Computed values

Formula; Space group; Case; Method; Remark; ω_max(Γ) [cm-1]
MgCdIn4O8; F-43m, No. 216; -; r2SCAN; without LO-TO splitting; 627
Y2RhGe; Amm2; -; PBEsol; without LO-TO splitting; 212
InAl2As3; I-4m2, No. 119; in the unit cell of InAl2P3; MACE-MPA-0 (machine-learned potential); without LO-TO splitting; 385
Cd2ZnTe3; P3m1, No. 156; -; Stillinger-Weber (force field); without LO-TO splitting; 263